{"formula": "gaseous SnCl2(NEtMe)", "case": "name: dichloro(ethylmethylamido)tin", "xc": "binary-encounter-Bethe (BEB) theory on G0W0 levels//ωB97X-D3(BJ)", "remark": "not checked against measurements", "total electron-impact ionization cross section at 10 eV [Å²]": 0.250, "total electron-impact ionization cross section at 12 eV [Å²]": 1.38, "total electron-impact ionization cross section at 15 eV [Å²]": 4.33, "total electron-impact ionization cross section at 20 eV [Å²]": 9.59, "total electron-impact ionization cross section at 30 eV [Å²]": 16.7, "total electron-impact ionization cross section at 50 eV [Å²]": 21.9}